Computed values

Q: What does r2SCAN give for SrIrZn2 (space group No. 63) (remark: metallic, and in good metals electrons carry most of the heat)?
A: The B/G ratio is 2.43, the longitudinal sound velocity is 3.23 km s⁻¹, the transverse sound velocity is 1.67 km s⁻¹, the mean sound velocity v_m is 1.87 km s⁻¹, the θ_D is 200 K and the κ_L,min is 0.47 W m-1 K-1.